Calculations on an O atom (neighbours Ga at 1.88 Å (which has 5 O), Zn at 1.92 Å (4 O), Zn at 1.95 Å (4 O); 3.46 Å from the defect) at an O vacancy (charge +1; the missing O was bonded to 1 Ga and 2 Zn; nearest metals Zn at 1.8 Å, Zn at 2.6 Å, Ga at 3.5 Å, Zn at 3.6 Å and Zn at 3.6 Å) in amorphous InGaZnO4 with HSE06 on r2SCAN geometries (remark: not checked against measurements; a learned potential made the glass; it may ionize in a larger cell; this form is never the stable one in HSE06) yield a ¹⁷O isotropic hyperfine coupling constant of -74.0 MHz, a ¹⁷O hyperfine tensor eigenvalue closest to zero of -61.0 MHz, a ¹⁷O HFC tensor principal value of intermediate magnitude of -61.0 MHz and a largest-magnitude principal value of the ¹⁷O hyperfine tensor of -100 MHz.